Simulation summary

## tetragonal GeSc2Se2Te2 [#119], +2% biaxial strain in the (001) plane, other dimensions held
mBJ results
hole effective mass m_h* harmonically averaged over directions: 0.279 m_0

## monoclinic Zn4CdSnO6 [#8]
SevenNet-l3i5 (machine-learned potential) results
B_0: 98 GPa

## Co2ZrWO8 [Amm2]
LDA+U results
remark: not the ground state
maximum spin magnetic moment on a single atom: 3.010 μ_B

## PbGa2O4 [Cc], +1.5% biaxial strain in the (001) plane, other dimensions held
LDA results
remark: doubtful
electron effective mass: 0.90 m_0

## ReMoSe4, nanosheet, +3% biaxial strain in its plane
GGA-PBE results
DOS within ~0.2 eV of E_F: 0.560 states/eV per atom

## tetragonal InAlN2 [#123]
GGA-PBEsol results
lowest optical phonon frequency at Γ (imaginary shown as negative): -113.0 cm-1

## Ag2CoSnS4 [Fmm2]
MACE-MPA-0 (machine-learned potential) results
atomic volume: 22.7 A^3/atom

## monoclinic Ni2CoNdB4 [#6]
GGA-PBE results
mean Nd-site bond distance (CN = 7): 2.671 Å

## trigonal YLaO3 [#156]
LDA results
atomic volume: 14.3 A^3/atom

## monoclinic PdN6H12O4 [#12]
rev-vdW-DF2 results
remark: doubtful: the gap is so narrow that the bands may be crossed or inverted
calculated E_g (direct): 0.071 eV

## monoclinic WNbSe4 [#12], +2% biaxial strain in the (100) plane
PBE+D3(BJ) results
remark: doubtful
DOS within ~0.4 eV of E_F: 0.461 states/eV per atom

## rhombohedral PbLi8O6 [#148]
GGA-PBE results
remark: doubtful
hole effective mass m_h* harmonically averaged over directions: 1.598 m_0

## tetragonal VMnBiO6 [#102]
PBE+U results
formation energy from the elements: -1.87 eV atom⁻¹

## ThCr2Si2-type Co2PrSi2, -0.8% biaxial strain in the (001) plane
CHGNet 0.3.0 (machine-learned potential) results
energy relative to the unstrained structure: 0.870 meV/atom
average of the two in-plane principal stresses (tension taken as positive): -1.147 GPa

## monoclinic Ge2ScSbTe5 [#8]
GGA-PBEsol results
remark: doubtful: the gap is so narrow that the bands may be inverted
hole effective mass m_h* harmonically averaged over directions: 0.143 m_0

## trigonal PtFe2MnGe2 [#156]
GGA-PBEsol results
DOS within ~0.2 eV of E_F: 0.787 states/eV per atom
spin polarization near the Fermi level: -20.26 %
maximum spin magnetic moment on a single atom: 3.003 μ_B

## trigonal Mg3CdS3Te [#156]
GGA-PBEsol results
lowest optical phonon frequency at Γ (imaginary shown as negative): 33.10 cm-1

## trigonal Zn3MgO4 [#156], -3% uniaxial strain along [0001]
GGA-PBE results
lattice parameter a: 3.324 Å
c-axis length: 10.20 Å
D_calc: 4.837 g/cm^3
average nearest-neighbor distance: 1.994 Å
min. O–1NN distance: 1.984 Å
distance from oxygen to the furthest atom in its first coordination sphere: 2.014 Å

## CdZn3O4 [R3m]
r²SCAN results
atomic volume: 12.8 A^3/atom

## trigonal MoNbTi2N4 [#156]
SevenNet-l3i5 (machine-learned potential) results
remark: without LO-TO splitting
ω_max(Γ): 654 cm-1

## MoTaS2Se2 [P3m1]
PBE+D3(BJ) results
D_calc: 7.160 g/cm^3
average nearest-neighbor distance: 2.486 Å
lattice parameter a: 3.291 Å
c-axis length: 24.68 Å
mean Ta-site bond distance (CN = 6): 2.490 Å

## tetragonal Si2GeSn [#115]
GGA-PBE results
atomic volume: 24.8 A^3/atom

## YTeI, nanosheet
GGA-PBEsol results
hole effective mass m_h* harmonically averaged over directions: 0.506 m_0
mean 2D Young's modulus: 29.26 N/m

## trigonal Mo2SSeTe2 [#156], +1.5% biaxial strain in the (0001) plane, other dimensions held
HSE06@PBE results
remark: doubtful: the step to a band edge, which was taken from another method's bands, may not hold here
calculated E_g (direct): 0.807 eV

## orthorhombic TiZr2HfO8 [#21]
GGA-PBEsol results
lowest optical phonon frequency at Γ (imaginary shown as negative): 91.93 cm-1

## BiSbSeTe2, sheet
revPBE results
remark: doubtful
IP: 5.16 eV

## HfSi3O8 [C2], on the lattice of GeSi3O8
r2SCAN+rVV10 results
remark: doubtful
hole effective mass m_h* harmonically averaged over directions: 3.073 m_0

## monoclinic Ti8Si5Ge3 [#10], +3% uniaxial strain along [001]
GGA-PBEsol results
DOS within ~0.4 eV of E_F: 0.573 states/eV per atom
energy relative to the unstrained structure: 6.115 meV/atom
uniaxial stress (tension positive): 4.698 GPa

## tetragonal ZrHf3O8 [#121]
vdW-DF-cx results
electron effective mass: 0.82 m_0

## tetragonal NbBa2AlO6 [#123]
LDA results
remark: doubtful: the gap is so narrow that the bands may be inverted
electron effective mass: 0.40 m_0

## tetragonal Fe2CaS4 [#141]
HSEsol results
maximum spin magnetic moment on a single atom: 1.267 μ_B

## rhombohedral Sr2BaP2O8 [#166], +1.5% biaxial strain in the (0001) plane
GGA-PBE results
electron effective mass: 0.43 m_0